Simulation summary

GGA-PBE run on WC-type VN (space group P-6m2) finished: average Fermi velocity = 2.422 10⁵ m/s, energy difference ΔE with respect to the P63/mmc phase = -69.60 meV/atom
GGA-PBE run on murdochite-type Ni₆MnO₈ (remark: not the ground state) finished: net magnetization = 0.91 Bohr magnetons per atom
PET-MAD-S 1.6 (machine-learned potential) run on NaLiClBr (space group R3m, no. 160) finished: lowest optical phonon frequency at Γ (imaginary shown as negative) = 90.16 cm^-1
GGA-PBEsol run on KFeHf2O6 (space group Amm2) (remark: not the ground state; doubtful) finished: effective mass of electrons = 4.45 m₀
DFT-LDA run on Ge₅Si₂C (space group P3m1, no. 156), -3% uniaxial strain along [11-20] finished: cell volume per atom = 18.2 Å^3/atom
r²SCAN run on ZrP2S6 (space group Fdd2), on the lattice of TiP2S6 (remark: doubtful) finished: effective mass of electrons = 1.31 m₀
SevenNet-0 (machine-learned potential) run on TiReS₃Se (space group P3m1, no. 156) (remark: doubtful: it includes the strain energy of another functional's geometry) finished: E_form = -0.70 eV atom⁻¹
PET-OMAD-S+D3(BJ) (machine-learned potential) run on WMoS₂Se₂ (space group P6̄m2, no. 187), +1% biaxial strain in the (0001) plane, other dimensions held finished: energy relative to the unstrained structure = 3.173 meV/atom, mean in-plane stress (negative in compression) = 2.798 GPa
GGA-PBEsol run on vanadium telluride (VTe₂), 2D sheet (remark: doubtful) finished: net magnetization = 0.21 Bohr magnetons per atom
PBE0@PBE run on SnPt₂S₂Te₃Se, 2D sheet, +2.4% uniaxial strain along a shortest lattice vector, other dimensions held finished: theoretical minimum vertical band gap = 2.483 eV
GGA-PBEsol run on Cr₃GeP (space group P4̄2₁m, no. 113) finished: average DOS within approximately ±0.2 eV of the Fermi level = 0.611 states/eV per atom, spin polarisation near the Fermi level = 38.17 %, maximum site-projected spin moment = 1.697 Bohr magnetons
GGA-PBEsol run on L10 CoPt finished: bulk elastic modulus = 252 GPa
DFT-LDA run on SbIn2As3 (space group P-6m2) (remark: doubtful: it includes the strain energy of another functional's geometry) finished: E_form = 0.07 eV atom⁻¹
PET-MAD-S 1.6+D3(BJ) (machine-learned potential) run on AuAlSSe (space group Cc, no. 9) (remark: without LO-TO splitting) finished: highest optical phonon frequency at Γ = 440 cm^-1
rVV10 run on Cd3Ge2MgO6 (space group P4mm) finished: cell volume per atom = 15.2 Å^3/atom
LDA (VWN) run on scandium aluminum nitride (ScAl₅N₆) (space group C2/m, no. 12) finished: harmonic mean of the directional hole effective masses = 0.562 m₀